First-principles data

r2SCAN meta-GGA gives tetragonal MnGeAs2 (manganese germanium diarsenide) (space group I-42d) an electron effective mass for density of states calculations of 0.77 m_e, a minimum directional electron effective mass of 0.62 m_e, a largest principal value of the conduction-band effective mass tensor of 1.27 m_e, an energy of the next band above the CBM at the same k-point, relative to the CBM of 0.09 eV, a hole density-of-states effective mass of 2.74 m_e and a mh* along the lightest direction of 0.85 m_e.